At the HSE06 level, the (11-20) surface of V2AlN in R-3m (8.6 Å film) shows a WF of 3.85 eV.
According to HSE06, the (11-20) surface of Al5P3AsSb in R3m (4.0 Å film) has a calculated lowest direct band-gap energy E_dir of 2.609 eV.
At the MACE-MPA-0 (machine-learned potential) level, Mn5Co6Si in Immm shows a bulk modulus K of 175 GPa.
According to HSE06, the (010) surface of InGa2AsSb2 in Cm (6.5 Å film) has an E_vac − E_CBM of 4.33 eV.
According to LDA, RuCoCu2 in P4/mmm has a density of states within about 0.2 eV of the Fermi energy of 1.271 states/eV per atom, an average electron speed at the Fermi level of 2.855 10⁵ m/s, a spin polarisation near the Fermi level of -40.50 % and a largest on-site spin moment of 1.701 Bohr magnetons.
According to HSE06, La₂TeS₂ in Fddd, No. 70 has an average distance between S and its 4 nearest neighbours of 2.895 Å.
According to MACE-MPA-0 (machine-learned potential), AgNa₂Cl₃ in C2/m, No. 12 has a cell volume per atom of 22.8 Å3/atom.
At the MACE-MPA-0 (machine-learned potential) level, Al₆Zn₆Y₂Gd in Fmmm, No. 69 shows a bulk modulus K of 85 GPa.
According to HSE06, IrYLa₂O₇ in Ama2, No. 40 (remark: doubtful: it includes the strain energy of another functional's geometry) has a formation energy referenced to the Cmcm phases of La₃IrO₇ and Y₃IrO₇ of -6.082 meV atom⁻¹.
According to rev-vdW-DF2, palladium-site antimony in delta-Al₃Pd₂ (on 1 of 12 sublattice sites) has a density of states within about 0.4 eV of the Fermi energy of 0.222 states/eV per atom.
According to HSE06, the (010) surface of LaYS3 in P21/m (11.9 Å film) has a calculated lowest direct band-gap energy E_dir of 2.351 eV.
According to r2SCAN, indium-site mercury (site 3 of 4) in Ga₃In₄N₇ in Cm, No. 8 (on 1 of 12 sublattice sites) has a calculated highest occupied to lowest unoccupied eigenvalue gap of 0.000 eV.
According to r2SCAN, NiCoAs in F4̄3m, No. 216 has a cell volume per atom of 12.9 Å3/atom.
According to r2SCAN, the (001) surface of Ti2Mo in I4/mmm (18.9 Å film) has a WF of 3.42 eV.
According to rSCAN, aluminum-site tin in Al₄W₂Sc in I4/mmm, No. 139 (on 1 of 16 sublattice sites) (remark: doubtful: it includes the strain energy of another functional's geometry) has a substitution energy E_sub of 1.13 eV.
According to HSE06, silicon-site ruthenium in thortveitite-type YDS (10% Ru doping) has a lattice constant a of 6.839 Å, a b lattice parameter of 9.026 Å, a unit-cell edge length c of 4.790 Å, a ⟨dNN⟩ (dopant site, 4-fold coordination) of 1.863 Å and a lattice volume change on a per-atom basis of 1.171 %.
At the r2SCAN level, a neutral Se vacancy (site 5 of 5) in a sheet of VPt2SSe5 (27-atom cell, from the pure elements) shows an energy of formation of 1.38 eV.
According to PBEsol, indium-site hafnium in GaIn₂As₂Sb in I4̄m2, No. 119 (on 1 of 10 sublattice sites) has a substitution energy E_sub of 0.76 eV.
According to HSE06, CsH₂I in Pmmn, No. 59 has a calculated band gap of 5.59 eV.
According to r2SCAN, the (010) surface of WCo5Pt6 in Cmmm (11.3 Å film) has a density of states within about 0.2 eV of the Fermi energy of 0.695 states/eV per atom, a spin polarisation near the Fermi level of -39.02 % and a largest on-site spin moment of 2.135 Bohr magnetons.
According to GLLB-SC, Y₂S₂Se in Immm, No. 71 has an effective mass of electrons of 0.48 m_e.
According to r2SCAN, a neutral Ge vacancy (site 7 of 8) in Ti2PtPdGe2 in Pm (48-atom cell) has a mean outward NN displacement Δr around the defect of 0.023 Å and a maximum host-atom displacement Δr_max of 0.047 Å.
At the SevenNet-l3i5 (machine-learned potential) level, V4Cr4Mo in Cm shows a cell volume per atom of 12.7 Å3/atom.
At the PBEsol level, a neutral gallium-on-arsenic antisite defect (site 3 of 6) in GaIn₆PAs₆ in P1, No. 1 (simulation box of 42 atoms) (remark: doubtful: it relaxed to a cell whose proportions differ from the given one's by over 8%) shows a calculated highest occupied to lowest unoccupied eigenvalue gap of 0.000 eV.
According to r2SCAN, Ni₂YMgSi₂ in P3̄m1, No. 164 has a lattice constant a of 4.037 Å, a unit-cell edge length c of 6.628 Å, a crystallographic density Dx of 5.089 g cm⁻³, a mean nearest-neighbour (NN) spacing of 2.499 Å and a shortest nearest-neighbor distance of 2.344 Å.
At the HISS level, a (10-10) film of CaAg2In (about 8 Å thick (on the ordered crystal's own axes)) shows a calculated band gap of 0.00 eV.
According to r2SCAN, indium-site mercury in AgInSe₂ (silver indium diselenide) in R3̄m, No. 166 (on 1 of 7 sublattice sites) (remark: doubtful) has a unit-cell edge length c of 19.77 Å.
At the PBEsol level, Zn₃Ca₂Ge in Pmc2₁, No. 26 shows a cell volume per atom of 19.9 Å3/atom.
According to PBEsol, indium-site cadmium in InPd₆Fe in P4/mmm, No. 123 (on 1 of 4 sublattice sites) has a substitution energy E_sub of 0.69 eV.
According to r2SCAN+rVV10, a (112̄0) slab of RhCoF₆ in R3̄, No. 148 (5.0 Å thick) has an IP of 7.82 eV.
According to HSE06, the (100) surface of La3Ni2N3P2 in I4/mmm (5.7 Å film) has a WF of 2.44 eV.
According to PBEsol, silicon-site germanium (5-fold site) in NiSrSi₃ in I4mm, No. 107 (on 1 of 27 sublattice sites) has a substitution energy E_sub of 0.04 eV.